Calculated properties

ωB97M-V//ωB97X-D3(BJ) predicts that F loss from C2F6⁺ to give C2F5⁺ in the gas phase (parent molecule: hexafluoroethane) (remark: not checked against measurements) has an E_diss at 0 K of 2.16 eV.

ωB97M-V//ωB97X-D3(BJ) gives the gas-phase dissociation C3H8⁺ → nPr⁺ (rearranged) + H (parent molecule: propane) (remark: not checked against measurements) an E_diss at 0 K of 0.69 eV.